[DFT (r2SCAN)] low-density amorphous structure of InGaZnO4 at 4.75 grams per cubic centimetre, Ga atom (bonded to 4 O at 1.82 to 1.85 Å), quenched sample no. 2, free of defects (remark: such values missed their lab check; a learned potential made the glass): quadrupole coupling C_Q of ⁷¹Ga = 10.8 MHz, field-gradient asymmetry η = 0.55